Simulation summary

1. Ge2Ir3La (P6/mmm): DFT (r2SCAN) mean Bader basin volume (La) 20.2 Å³, mean Bader basin volume (Ir) 20.1 Å³, mean Bader basin volume (Ge) 12.9 Å³
2. Cl6HgLiU (P312): r2SCAN+rVV10 volume 32.7 Å³ per atom
3. BaSn2Te3 (Pmc21): r2SCAN+rVV10 distance to the next valence band 0.01 eV
4. O3SZn4 (I-42m): hybrid DFT (HSE06) theoretical least direct gap 2.35 eV, theoretical band gap with spin-orbit coupling 2.34 eV
5. Ni4Sn2Y3 (C2/m): DFT (r2SCAN) absorption of a small sphere in water (400 to 700 nm) 21 μm²/μm³, absorption of a small sphere in water (700 to 1350 nm) 6.4 μm²/μm³
6. K2SrCr2O8 (R-3m): DFT (r2SCAN) hole mass (in the ab plane) 2.1 m_e
7. Ag3Al2Zr2 (Cmmm): DFT (r2SCAN) resistivity times mean free path along worst axis 34.1 ×10⁻¹⁶ Ω m²
8. C14H20CoN18S2 (P-1): r2SCAN+rVV10 electron effective mass 37.00 electron masses
9. AgGa2Sr2 (C2/m): DFT (r2SCAN) reflectance (450 nm) 50 %, reflectance (550 nm) 56 %, reflectance (633 nm) 55 %, reflectance (650 nm) 56 %
10. C14H18N4O2S2Si (C2): r2SCAN+rVV10 electron density of states mass 6.0 m_e, effective density of conduction states at 300 K 3.7e+20 per cm³, distance to the next conduction band 0.30 eV, hole mass 4.1 m_e, hole density of states mass 7.9 m_e, effective density of valence states at 300 K 5.6e+20 per cm³
11. La5RhTe4 (I4/mmm): r2SCAN+rVV10 states at the Fermi level 0.56 per eV per atom
12. Pt12SbY3 (P4/mmm): DFT (r2SCAN) interband ε2 (3 eV) 20, interband ε2 (5 eV) 10
13. Ga4NiRh3 (Fmmm): DFT (r2SCAN) reflectance (450 nm) 45 %, reflectance (550 nm) 45 %, reflectance (633 nm) 49 %, reflectance (650 nm) 50 %
14. Ag4Al3 (P-1): DFT (r2SCAN) interband ε2 (0.5 eV) 61, interband ε2 (0.75 eV) 58, interband ε2 (1 eV) 46, interband ε2 (1.25 eV) 37, interband ε2 (1.5 eV) 32, interband ε2 (2 eV) 20
15. Cl5LiNa2Zn (Cmc21): r2SCAN + SOC r2SCAN gap with the coupling 4.81 eV
16. As3CsHg2Mg2 (P-4m2): r2SCAN+rVV10 shifted to the HSE06 gap refractive index at 589 nm (across c) 3.49, refractive index at 589 nm (along c) 3.72
17. Ag7AlF12 (P-1): hybrid DFT (HSE06) theoretical least direct gap 1.19 eV
18. Cl6NaOs (P42/m): r2SCAN+rVV10 electron mass (in the ab plane) 11 m_e, electron mass (along c) 5.0 m_e
19. HfZr4N5 (I4/m): DFT (r2SCAN) electrons per atom (filled shells, Hf 5d) 2.3, band centre from the Fermi level (filled shells, Hf 5d) -4.79 eV, electrons per atom (filled shells, Zr 4d) 2.5, band centre from the Fermi level (filled shells, Zr 4d) -4.26 eV, electrons per atom (filled shells, N 2p) 4.1, band centre from the Fermi level (filled shells, N 2p) -5.45 eV
20. C6H7BrClN (P-1): r2SCAN+rVV10 shifted to the HSE06 gap refractive index at long wavelengths 1.79, electronic permittivity 3.22, refractive index at 589 nm 1.84, birefringence at long wavelengths 0.334, birefringence at 589 nm 0.373, Abbe number 26
21. P-copper tungsten sulfide: r2SCAN+rVV10 field gradient Vzz (S) 3.75 ×10²¹ V/m², field gradient's asymmetry (S) 0.72, quadrupole coupling size (S) 6.30 MHz, highest NQR line (S) 3.41 MHz
22. Sb3SnTe6 (Cm), Mössbauer hyperfine parameters of 121Sb: r2SCAN+rVV10 mean isomer shift against InSb -5.83 mm/s
23. Ag2MgScF7 (Imm2): hybrid DFT (HSE06) theoretical least direct gap 4.20 eV, theoretical band gap with spin-orbit coupling 4.03 eV
24. Ag3MnBr7 (Cm): r2SCAN+U+rVV10 magnetisation 0.12 T, spin polarisation at Fermi level 35 %
25. MgO5Sn2 (Cmcm): DFT (r2SCAN) mean Bader charge (Mg) 1.77 e, mean Bader charge (Sn) 2.57 e, mean Bader charge (O) -1.38 e
26. PbLa2S4 (I-42d): hybrid DFT (HSE06) theoretical band gap 2.78 eV
27. Br5CLa3 (P-1): r2SCAN+rVV10 field gradient Vzz (C) -2.34 ×10²¹ V/m², field gradient's asymmetry (C) 0.03
28. Ga4In (I4/mmm): DFT (r2SCAN) volume 20.4 Å³ per atom
29. YAgMo2O8 (I-4m2): r2SCAN + SOC valence spin splitting 0.00 meV, conduction spin splitting 0.00 meV
30. alpha-copper arsenate (P21/c): DFT (r2SCAN) electron effective mass 16.00 electron masses
31. Cl7Na5Sr (Cmcm): hybrid DFT (HSE06) theoretical least direct gap 6.49 eV, theoretical band gap with spin-orbit coupling 6.48 eV
32. MoNa2O8PTb (Ibca): DFT (r2SCAN) volume 14.4 Å³ per atom